Calculated properties

At the DFT (r2SCAN) level, an ordered alloy formed by replacing 1 out of every 16 Si atoms with S in Si (No. 227) (cell formula Si₁₅S, SG R3m, charge 0, tensile axis [111], other σij = 0) (remark: the cell distorts with no load, and only one orientation of that was followed; a metastable form, as the cell has a lower one with no load) shows an ε_trans (⊥ load, ⊥ [1-10]) at ε_axial = +1% of -0.2 %, an ε_trans (⊥ load, ⊥ [1-10]) at ε_axial = +2.5% of -0.5 %, an ε_trans (⊥ load, ⊥ [1-10]) at ε_axial = +5% of -0.9 %, an ε_trans (⊥ load, ⊥ [1-10]) at ε_axial = +7.5% of -1.3 %, an ε_trans (⊥ load, ⊥ [1-10]) at ε_axial = +10% of -1.6 % and an ε_trans (⊥ load, ⊥ [1-10]) at ε_axial = +12.5% of -1.8 %.

According to r²SCAN ΔSCF on r²SCAN+rVV10 geometries, a W atom (bonded to 4 N, and to O of the surface) of intact adsorbed W(NtBu)2(NMe2)2 on Al₂O₃ (amorphous, 7.2 surface OH per nm²) (0.45 nm⁻² coverage) (remark: not checked against measurements; one small patch, and a learned potential made the glass; the surface is metastable, as it has a lower form; at best metastable, as a reacted form is lower; less sure for a transition metal in a compound) has a core-level W 4f7/2 binding-energy shift (relative to W bonded to 4 N in gaseous W(NtBu)2(NMe2)2) of 0.49 eV, an initial-state part of the W 4f7/2 shift (relative to W bonded to 4 N in gaseous W(NtBu)2(NMe2)2) of 1.14 eV and a final-state (screening) part of the W 4f7/2 shift (relative to W bonded to 4 N in gaseous W(NtBu)2(NMe2)2) of -0.65 eV.

At the hybrid DFT (HSE06) level, an O vacancy holding one H (charge 0; as H on metal; the missing O was bonded to 1 In, 1 Ga and 1 Zn; nearest metals Ga at 1.3 Å, Zn at 2.2 Å, In at 2.3 Å, In at 3.1 Å and Ga at 3.5 Å) in melt-quenched amorphous InGaZnO₄ (quench rate 270 K/ps) (remark: not checked against measurements; a learned potential made the glass; it may ionize in a larger cell) shows an energy relative to the average of the two neighboring charge states (positive if this form is never stable) of 1.02 eV.

At the harmonic transition-state theory on r²SCAN+rVV10//rev-vdW-DF2 level, the dissociation of adsorbed SiH₃SiH₂ into adsorbed SiH₃ and SiH₂ on Si-terminated Mo₃Si(110) with 5.9 preadsorbed O atoms per nm² (1.35 nm² of surface per periodic cell) (remark: the same calculation in rev-vdW-DF2 missed its lab check on clean surfaces' barriers; the layer rearranges into a higher form than its reference, and a lower one may exist; an adsorbate has partly split) shows a 200 °C forward rate constant, log10(k/s⁻¹) of 8.8, a 300 °C forward rate constant, log10(k/s⁻¹) of 9.5 and a 400 °C forward rate constant, log10(k/s⁻¹) of 10.0.

At the DD-PBE0 + transition-state theory with r²SCAN prefactors level, an interstitial N₂ molecule in amorphous In-Ga-Zn oxide (In:Ga:Zn = 2:1:3) (mean over near-void sites) (remark: a learned potential made the glass; not checked against measurements; a lower hop is often missed; one hop doesn't show how mobile it is) shows a log₁₀(k/s⁻¹) of the lowest-barrier N₂ migration hop at 100 °C, q = 0 of -11.0, a log₁₀(k/s⁻¹) of the lowest-barrier N₂ migration hop at 250 °C, q = 0 of -4.2 and a log₁₀(k/s⁻¹) of the lowest-barrier N₂ migration hop at 400 °C, q = 0 of -0.4.

At the hybrid DFT (HSE06) level, the (Sc_Si–V_C) defect complex in 4H-SiC (lowest-energy configuration for each charge state) (remark: not checked against measurements) shows a relaxation volume of the defect with charge +1, electron chemical potential at the VBM of 5.0 Å3, a V_rel (q = +1, EF = CBM) of 5.4 Å3, a strain derivative of the defect formation energy, dE_f/dε, for biaxial tension in the (001) plane, q = +1, EF at the VBM of -208 meV/%, a strain derivative of the defect formation energy for uniaxial stress along [100] (tensile strain positive), charge state +1, EF at the VBM, minimum over defect orientations of -98 meV/% and a max. dE_f/dε over orientations (uniaxial stress ∥ [100], tensile ε > 0, q = +1, EF = E_VBM) of -51 meV/%.

At the RPBE//r²SCAN+rVV10 level, the reaction GaCl3* + N2H4(g) → GaCl3(N2H4)* at a top Ga atom (originally bonded to 3 O) on clean (010) facet of β-Ga₂O₃ (simulation cell with a 1.37 nm² cross-section parallel to the surface) (remark: not checked against measurements; a state may be metastable; the surface is metastable, as it has a lower form) shows a reaction energy of the ligand's uptake of -0.73 eV.

At the level of a mean-field microkinetic model on r²SCAN+rVV10//rev-vdW-DF2 (worse than guessing on published processes), thermal ALD of RuAl on Al-terminated RuAl(100) from Ru(chd)(CO)3, then Al(N(CH3)2)3, then H2 (doses: 10 Pa for 2 s then 100 Pa for 10 s then 100 Pa for 10 s, with 5 s purges, chd: 1,3-cyclohexadiene) (remark: this model missed its lab check; growth from the precursor alone may be false; the model has no sink for the precursor's carbon, so any that stays limits growth; the cycles deposit an excess of the co-reactant's metal, with solid Al2O3 favoured; the co-reactant alone keeps depositing its own metal) shows a net Ru growth per cycle at 400 °C of 0.0089 atoms/nm².

According to LDA + Kubo-Greenwood on PBEsol geometries, a random distribution of Pd on the Ti sublattice of TiSi₂ (titanium silicide) (No. 70) (36% of Ti sites, equivalent to 11.9 per 100 total lattice sites, no thermal vibrations, isotropic average) has a ρ_res of 204 μΩ-cm and a concentration-normalised residual resistivity of the defects of 17 μΩ cm per % of sites.

According to r²SCAN+rVV10, (2,4-dimethylpentadienyl)(ethylcyclopentadienyl)ruthenium adsorbed on bare Mo(110) (intact molecule, surface coverage 0.89 nm^-2) (remark: this method missed its lab check; partly dissociated, with a bond stretched by over 18%) has an adsorption energy, defined as E(adsorbate/surface) − E(surface) − E(free adsorbate) of -4.15 eV.

At the ωB97X-D3(BJ) level, the reactant complex of the gas-phase protolysis SiHCl2OH + H2O → SiCl2(OH)2 + H2 (singlet) shows a distance between the Si and H atoms whose bond is broken in the reaction of 1.47 angstrom, a Mayer bond order of the reaction's scissile Si–H bond of 0.96, a distance between the H and O atoms whose bond is broken in the reaction of 0.97 angstrom, a Mayer bond order of the reaction's scissile H–O bond of 0.98, a silicon–oxygen distance for the bond that the reaction forms of 3.39 angstrom and a Si-O Mayer bond order (bond formed by the reaction) of 0.05.

According to DFT (r2SCAN), the 17 O atoms (those within 4 Å of the defect) at an O vacancy holding one H (charge -1; as H on metal; the missing O was bonded to 2 In and 2 Ga; nearest metals In at 1.8 Å, Ga at 2.0 Å, In at 2.1 Å, Ga at 2.5 Å and Ga at 3.7 Å) in amorphous In-Ga-O with In:Ga = 1:2 (remark: not checked against measurements; a learned potential made the glass; metals trap two of the electrons, and in HSE06 such forms are almost never as stable as charge +1; without the cell's charged background, about 0.2 eV higher per unit of positive charge) has a mean O 1s binding energy shift in the initial-state approximation, relative to the same atoms without the defect of -0.10 eV.

According to harmonic transition-state theory on RPBE//rev-vdW-DF2, the reaction CH₃CH₂OH* + F* → CH₃CH₂O* + HF* on Ru(0001) precovered with 11.8 F per nm² (1.02 nm² of surface per periodic cell) has a log10 of the forward rate constant in site⁻¹ s⁻¹ at 200 °C and unit coverages of -0.5, a log10 of the forward rate constant in site⁻¹ s⁻¹ at 300 °C and unit coverages of 1.8 and a log10 of the forward rate constant in site⁻¹ s⁻¹ at 400 °C and unit coverages of 3.5.

According to hybrid DFT (HSE06), V_Al near the Si₃N₄/Al₀.₂₅Ga₀.₇₅N interface on the polar faces of Al₀.₂₅Ga₀.₇₅N (1.4 Å into Al₀.₂₅Ga₀.₇₅N from interface 2, N-polarity (000-1) face of Al₀.₂₅Ga₀.₇₅N touching Si₃N₄, 4 bonds to N) (remark: one site in one model; includes a wider rearrangement of the stack; not converged with the cell's size; this method missed its lab check) has a U_eff = E(q+1) + E(q−1) − 2E(q) at q = -2 of 0.28 eV.

According to DFT (LDA), sphalerite-type GaN with Be and Zr occupying 16.7% and 16.7% of the cation sublattice, respectively (cell and ions relaxed to zero stress, single Ga₃₂Be₈Zr₈N₄₈ SQS cell) (remark: not checked against measurements) has an a-axis lattice constant of 4.453 angstrom.

According to ωB97M-V/SMD//B3LYP-D4, the aqueous cleavage of the Si-Cl bond of Si(SiH3)3-Cl (a cluster model of silicon after a halogen's etch) by acid hydrolysis with H3O⁺ (2 further explicit waters, etchant at 1 mol/L, associative path) (remark: this method missed its lab check; probably too high, as the hydronium must stay beside the bond) has a ΔEel(separated reactants → reactant complex) of -14.6 kJ/mol, an electronic energy of the intermediate (IM, adduct) relative to the separated-reactant asymptote of 12.4 kJ/mol and a relative electronic energy of the product complex (separated reactants set to zero) of 13.6 kJ/mol.

According to B2GP-PLYP-D3(BJ)//ωB97X-D3(BJ), gaseous NiCl2(NCMe) (name: (acetonitrile)dichloronickel) (remark: not checked against measurements; the ion may have a lower form) has an electron affinity (adiabatic, anion in loosely held pieces) of 2.91 eV.

At the r²SCAN+rVV10 level, the reaction HBr(g) → Br(surface) + 1/2 H2(g) on initially bare Pd(111), after adsorbing 7.6 Br per nm² (0.79 nm² cell) (remark: this method missed its lab check; a rebuilt layer, which a real surface needn't reach; its electronic state is in doubt; r2SCAN+rVV10's magnetism here may be an artefact) shows a mean differential reaction energy over the range from zero to this coverage of -1.06 eV.

According to HSE06-D3(BJ)//r²SCAN+rVV10, the etch step (*Si)GeCl3 + Cl(g) → *Si• + GeCl4(g) (Cl• breaking the last Ge-Si back bond, from the Ge side; once the site has reacted with 2 Cl2) on Si₀.₅Ge₀.₅(100)(2×1) with one Cl per dimer atom (1.22 nm² cell, Ge site starting with 2.17, 2.17 and 2.17 Å bonds to Cl and one 2.52 Å bond to Si) (remark: not checked against measurements; includes the strain of a crowded layer; its electronic state is in doubt; one random arrangement of the alloy) has a product desorption energy of 0.42 eV.

At the DD-RSH-CAM level, interstitial Ar in orthorhombic YF3 (Pnma) (remark: the carriers may be the host's own; a lower state may be missing; a charge may not be stable; the host's gap may be too wide; this method missed its lab check) shows a charge-state transition level (−2/0) referenced to the VBM of 11.49 eV, a charge-state transition level (−2/0) under the CBM of 2.03 eV, a charge-state transition level (−4/−2) referenced to the VBM of 12.27 eV and a charge-state transition level (−4/−2) under the CBM of 1.25 eV.

According to DFT (PBEsol), a (001) SrTiO₃/SrZrO₃ perovskite SL (3/1 superlattice, fully relaxed, space group Pc, pseudocubic axes with a ≤ b) (remark: not checked against measurements; the cell is polar, so this may be a frozen ferroelectric's response; omits the quantum motion that keeps real SrTiO3 non-polar) has an ionic dipole moment per unit volume from formal charges of 16.4 μC/cm2.

According to ωB97M-V/C-PCM//B3LYP-D4, the aqueous cleavage of the Si-O bond of SiH(SiH3)2-OH (a cluster model of silicon) by water (helped by H3PO4) (plus 3 explicit H2O, etchant conc. 1 M, proceeding associatively) (remark: this method missed its lab check) has a Gibbs energy change ΔG for forming the prereaction complex from the separated reactants at 25 °C of 14.8 kJ/mol, a G(TS1) − G(separated reactants) for Si–O bond formation with H transfer at 25 °C of 67.0 kJ/mol, a ΔG of the adduct intermediate with respect to the separate reactants at 25 °C of 62.4 kJ/mol and a Gibbs energy ΔG of the post-reactive complex relative to the reactants at infinite separation (25 °C) of 25.6 kJ/mol.

According to transition-state theory on HSE06-D3(BJ) on r²SCAN+rVV10 geometries, a single S atom on suspended graphene containing a 21.8° pentagon-heptagon tilt grain boundary (remark: not checked against measurements; bonds of the sheet break open; a lower site may be missing; the atom probably desorbs more easily than it passes; rough, by a factor of ten or more; no tunnelling) has a log10 of the hopping rate in 1/s over the barrier through the sheet, from the landing position at 25 °C of -80.7 and a log10 of the hopping rate in 1/s over the barrier through the sheet, from the landing position at 400 °C of -29.0.

According to DD-PBE0 on HSE06 geometries, the (F_O–Sc_Hf) defect complex in ordered Hf₀.₅Zr₀.₅O₂ (No. 7) (polar orthorhombic phase, Hf and Zr in alternate (001) planes, charge +1, spin 1/2, on the O site with 2 Hf and 1 Zr at a mean 2.11 Å, about C1 symmetry, nucleus: Hf with 7 O at 2.02 to 2.26 Å, 3.18 Å from the atom with the most spin) (remark: a lower, rearranged state exists) has a spin density integrated over the atom's Voronoi cell of -0.004 electrons.